First-principles data

Compound, Symmetry, System, Functional, Remark, Result
ordered AlP₀.₂₅As₀.₇₅, "P4̄m2, tetragonal", -, GFN1-xTB (tight binding), -, bulk modulus 69 GPa
Rh₂Sb, "Fm3̄m, cubic", -, hybrid DFT (HSE06), -, calculated band gap 0.00 eV
ordered CaS₀.₅Se₀.₅, "R3̄m, rhombohedral", "+1.5% strain along the [0001] axis, no transverse cell relaxation", HSE06+BSE, -, n_BSE(589 nm) 2.485
L12 VPd₃, -, under biaxial strain of +1.6% in the (111) plane, SCAN+rVV10, not the ground state; doubtful, E(ε) − E(0) 7.513 meV per atom